Calculated properties

According to a collision-limit estimate on CCSD(T)//PBE0-D3(BJ) with Lindemann falloff, the gas-phase reaction Cu(hfac)(vtms) → Cu(vtms) + hfac (hfac: hexafluoroacetylacetonate, vtms: vinyltrimethylsilane, SiC5H12) (remark: not checked against measurements) has a log k upper limit (base 10, k in s⁻¹) at 300 °C and 100 Pa N<sub>2</sub> of -25.8. At the a collision-limit estimate on ωB97M(2)//PBE0-D3(BJ) with Lindemann falloff level, the gas-phase reaction Al(CH2CHCH2)I2 → AlI2 + CH2CHCH2 (remark: not checked against measurements) shows a log k upper limit (base 10, k in s⁻¹) at 300 °C and 100 Pa N<sub>2</sub> of -5.9.